Computed values

## Zr2NCl2 in R-3m, rhombohedral
rev-vdW-DF2 results
ΔHf: -1.93 eV per atom

## Li2SO4 in I4/m, tetragonal
r2SCAN+rVV10 results
ΔHf: -2.02 eV per atom
measured: Li2SO4 (β, P21/c): formation enthalpy = -343.33 kcal/mol

## BaP2O6 in P1, triclinic
DFT-r2SCAN results
ΔHf: -2.72 eV per atom

## Ca2CoH4 in I4/mmm, tetragonal
DFT-r2SCAN results
ΔHf: -0.46 eV per atom

## PrPdCd4 in Cmmm
DFT-r2SCAN results
ΔHf: -0.37 eV per atom

## ZrRh3Ga2 in P-3m1
DFT-r2SCAN results
ΔHf: -0.84 eV per atom

## Zr3CCl4 in P3m1, trigonal
vdW-DF3-opt2 results
ΔHf: -1.78 eV per atom

## Y(NH2)3 in R3c
r2SCAN+D3 results
ΔHf: -0.69 eV per atom

## Mg5TaO3N3 in Cm, monoclinic
r2SCAN+rVV10 results
ΔHf: -2.16 eV per atom

## AgNbMoO6 in P21
DFT-r2SCAN results
ΔHf: -2.08 eV per atom

## Sr4PtSe3 in Pm-3m, cubic
r2SCAN+rVV10 results
ΔHf: -1.93 eV per atom

## CdHfN2 in R-3m, rhombohedral
DFT-r2SCAN results
ΔHf: -0.95 eV per atom

## Zr2Cd in I4/mmm, tetragonal
DFT-r2SCAN results
ΔHf: -0.13 eV per atom

## KOCN in Pnma, orthorhombic
DFT-PBEsol results
ΔHf: -1.00 eV per atom

## Sc2OsPt in Fm-3m, cubic
DFT-r2SCAN results
ΔHf: -0.91 eV per atom

## Cs2AuSbCl6 in Fm-3m, cubic
r2SCAN+rVV10 results
ΔHf: -1.44 eV per atom

## TlAuCl4 in C2/c, monoclinic
r2SCAN+rVV10 results
ΔHf: -0.79 eV per atom

## Pb3Bi in Cmcm
DFT-r2SCAN results
ΔHf: 0.02 eV per atom

## Sr2Y5As5 in I4/mmm
r2SCAN+rVV10 results
ΔHf: -1.50 eV per atom

## Pd2Cu2Zn3Sn in Fmmm
DFT-PBEsol results
ΔHf: -0.26 eV per atom

## Re2C in P63/mmc
r2SCAN+rVV10 results
ΔHf: -0.10 eV per atom

## MgTi2NH in P3m1, trigonal
DFT-r2SCAN results
ΔHf: -0.87 eV per atom

## La4O2N2Se in R3m, rhombohedral
DFT-r2SCAN results
ΔHf: -2.53 eV per atom

## CuZn5 in Cmmm, orthorhombic
DFT-r2SCAN results
ΔHf: -0.01 eV per atom

## Na4Ti3OsO12 in Pc, monoclinic
DFT-PBEsol results
ΔHf: -2.21 eV per atom

## NaCaTi2SiO6(PO4) in C2, monoclinic
DFT-r2SCAN results
ΔHf: -3.07 eV per atom

## HCl in P2_13, cubic
r2SCAN+rVV10 results
ΔHf: -0.62 eV per atom

## CaSiO2(OH)2 in Fdd2, orthorhombic
r2SCAN+rVV10 results
ΔHf: -2.48 eV per atom

## ThOsI in P-3m1, trigonal
DFT-r2SCAN results
ΔHf: -0.85 eV per atom

## ZnTiWO6 in R3
DFT-r2SCAN results
ΔHf: -2.45 eV per atom

## CaPtSi3 in I4mm, tetragonal
DFT-r2SCAN results
ΔHf: -0.68 eV per atom

## CaZrHg6 in Fm-3m, cubic
DFT-r2SCAN results
ΔHf: -0.25 eV per atom